Formula & Case & Theory & Remark & Co 2p3/2 binding energy (referenced to the Fermi level, calibrated to one measured line) [eV] \\
\hline
clean Si-Co-Si trilayer-terminated CoSi2(111) & surface Co atom (bonded to 7 Si, and to Si of the adsorbate; 0.4 Å below the adsorbate-free surface's top heavy atom) beside reacted SiHMe3 (split into C3H9Si (on Co) and H (on Co and Si)), θ = 0.91 nm⁻² & PBEsol ΔSCF on r²SCAN+rVV10 geometries & its lab check passed, but had no case like this; its calibration, in a metal, may not carry over; other products may be lower & 778.54 \\
bare Co(0001) & surface Co atom (bonded to 9 Co, and to C of the adsorbate; 0.1 Å above the adsorbate-free surface's top heavy atom; one of 2 alike) beside reacted CoCp2 (split into C10H8Co (on Co) and 2 × H (on Co)), coverage 1.19 per nm² & r²SCAN ΔSCF on r²SCAN+rVV10 geometries & its lab check passed, but had no case like this; its calibration, in a metal, may not carry over; other products may be lower; about the mean of a spin-split line & 778.47 \\